First-principles data

| formula | space group | system | method | remark | apparent carrier density from the size of the mean Hall coefficient at 295 K [×10²² cm⁻³] | Hall mobility at 295 K per nm of mean free path [cm²/(V s)] |
|---|---|---|---|---|---|---|
| TlHg3 | Pm-3m, no. 221 | relaxed using the r2SCAN functional | PBEsol + Boltzmann transport with a constant mean free path | the same calculation in r2SCAN missed its lab check | 1.02 | 4.32 |
| NiAs-type lanthanum monoiodide | - | relaxed using the r2SCAN functional | r2SCAN + Boltzmann transport with a constant mean free path | this method missed its lab check; the structure isn't fully relaxed; without dispersion, so weakly bound layers or chains may lie too far apart; the bands' parts of the mean Hall coefficient nearly cancel, so unequal scattering could change even its sign; so anisotropic that a polycrystal's value can lie far from the mean | 0.930 | 1.96 |
| β-SnLi | - | relaxed using the r2SCAN functional | PBEsol + Boltzmann transport with a constant mean free path | the same calculation in r2SCAN missed its lab check | 1.06 | 2.93 |
| ZnNi2La2 | Immm, no. 71 | crystal structure from r²SCAN, cell edges a, b, c in order of increasing length | LAK + Boltzmann transport with a constant mean free path | the same calculation in r2SCAN missed its lab check | 7.75 | 0.477 |
| Rh2KAs2 | I4/mmm, no. 139 | relaxed using the r2SCAN functional | r2SCAN + Boltzmann transport with a constant mean free path | this method missed its lab check; so anisotropic that a polycrystal's value can lie far from the mean | 0.822 | 3.05 |
| D022-Ga3Ti | - | relaxed using the r2SCAN functional | LAK + Boltzmann transport with a constant mean free path | the same calculation in r2SCAN missed its lab check | 2.81 | 1.55 |
| Sc2RuSi2 | C2/m | r2SCAN structure, axes b < c < a | HSE06 + Boltzmann transport with a constant mean free path | the same calculation in r2SCAN missed its lab check; so anisotropic that a polycrystal's value can lie far from the mean | 1.28 | 0.982 |
| IrAl3 | P6_3/mmc, no. 194 | relaxed using the r2SCAN functional | r2SCAN + SOC + Boltzmann transport with a constant mean free path | the same calculation in r2SCAN missed its lab check | 3.04 | 0.731 |
| AuCsCl3 | Pm-3m, no. 221 | relaxed using the r2SCAN functional | HSE06 + Boltzmann transport with a constant mean free path | the same calculation in r2SCAN missed its lab check; without dispersion, so weakly bound layers or chains may lie too far apart | 1.26 | 1.61 |
| AlPt2 | Pnma, no. 62 | r²SCAN meta-GGA geometry, axes labelled c, a, b from longest to shortest | LAK + Boltzmann transport with a constant mean free path | the same calculation in r2SCAN missed its lab check | 5.17 | 0.772 |
| Sc3P | Pnma | r2SCAN structure, axes c < a < b | HSE06 + Boltzmann transport with a constant mean free path | the same calculation in r2SCAN missed its lab check; the mean Hall coefficient's sign depends on the scattering that is assumed | 2.84 | 0.285 |
| Zr5CuSn3 | P63/mcm | r2SCAN structure | PBEsol + Boltzmann transport with a constant mean free path | the same calculation in r2SCAN missed its lab check; may not be converged; so anisotropic that a polycrystal's value can lie far from the mean | 7.32 | 0.422 |
| Al7Au3Lu | R-3c, no. 167 | relaxed using the r2SCAN functional | r2SCAN + Boltzmann transport with a constant mean free path | this method missed its lab check; so anisotropic that a polycrystal's value can lie far from the mean | 0.674 | 3.37 |
| OsMo2B2 | Pnnm, no. 58 | r²SCAN geometry, c < a < b setting | r2SCAN + SOC + Boltzmann transport with a constant mean free path | the same calculation in r2SCAN missed its lab check | 29.5 | 0.149 |
| Ca3Al2Ge2 | Immm | r2SCAN structure, axes a < b < c | r2SCAN + SOC + Boltzmann transport with a constant mean free path | the same calculation in r2SCAN missed its lab check; so anisotropic that a polycrystal's value can lie far from the mean | 2.57 | 0.638 |
| Ir3Y2Si5 | Ibam, no. 72 | r²SCAN geometry, c < a < b setting | HSE06 + Boltzmann transport with a constant mean free path | the same calculation in r2SCAN missed its lab check | 2.65 | 0.811 |
| InCu4Y | F-43m, no. 216 | relaxed using the r2SCAN functional | r2SCAN + Boltzmann transport with a constant mean free path | this method missed its lab check; its Fermi surface is small, so slight doping could change this greatly; the bands' parts of the mean Hall coefficient nearly cancel, so unequal scattering could change even its sign | 12.1 | 0.0202 |
| La2NiGa10 | I4/mmm | r2SCAN structure | r2SCAN + SOC + Boltzmann transport with a constant mean free path | the same calculation in r2SCAN missed its lab check; so anisotropic that a polycrystal's value can lie far from the mean | 0.600 | 3.56 |
| LiRuSn4 | I4/mcm | r2SCAN structure | r2SCAN + SOC + Boltzmann transport with a constant mean free path | the same calculation in r2SCAN missed its lab check; so anisotropic that a polycrystal's value can lie far from the mean | 0.636 | 4.58 |
| PdLaSb2 | P4/nmm, no. 129 | relaxed using the r2SCAN functional | LAK + Boltzmann transport with a constant mean free path | the same calculation in r2SCAN missed its lab check; without dispersion, so weakly bound layers or chains may lie too far apart; the mean Hall coefficient's sign depends on the scattering that is assumed; so anisotropic that a polycrystal's value can lie far from the mean | 1.23 | 2.74 |
| In3Te4 | R-3m, no. 166 | relaxed using the r2SCAN functional | LAK + Boltzmann transport with a constant mean free path | the same calculation in r2SCAN missed its lab check; without dispersion, so weakly bound layers or chains may lie too far apart; so anisotropic that a polycrystal's value can lie far from the mean | 0.234 | 6.14 |
| BaGaGe | P63/mmc | r2SCAN structure | PBEsol + Boltzmann transport with a constant mean free path | the same calculation in r2SCAN missed its lab check | 2.53 | 1.10 |
| NiHfSi | Pnma, no. 62 | r²SCAN meta-GGA geometry, axes labelled c, a, b from longest to shortest | LAK + Boltzmann transport with a constant mean free path | the same calculation in r2SCAN missed its lab check | 0.175 | 2.87 |
| C15b Be5Au | - | relaxed using the r2SCAN functional | r2SCAN + Boltzmann transport with a constant mean free path | this method missed its lab check | 4.73 | 0.994 |